HSE06 predicts that Hf0.5Zr0.5O2 in the monoclinic P21/c phase, Y substituting on 3.12% of cation sites and H on 1.56% of anion sites (stress-free, one quasi-random Zr16Hf15YO63H cell) (remark: not checked against measurements) has a calculated band-gap energy (counting any defect levels) of 5.49 eV.